DFT results

formula, space group, system, theory, result
FeRhCoSi, F-43m, +2% uniaxial deformation along [001], GGA-PBEsol, DOS within ~0.2 eV of E_F 1.246 states/eV per atom; average Fermi velocity 2.193 10⁵ m/s; spin polarisation near the Fermi level -65.79 %; maximum atom-resolved spin moment 2.823 μB; E(ε) − E(0) -2.945 meV per atom; applied uniaxial stress (σ > 0 for tension) -2.891 GPa
La₄Ga₄O₄Se₃S₅, Pm, -, GGA-PBEsol, atomic volume 18.6 Å³/atom
TaNiGe, P-62m, -, r²SCAN, atomic volume 14.1 Å³/atom
Zr₂Ti₂AsSb, I4mm, -, GGA-PBEsol, atomic volume 18.6 Å³/atom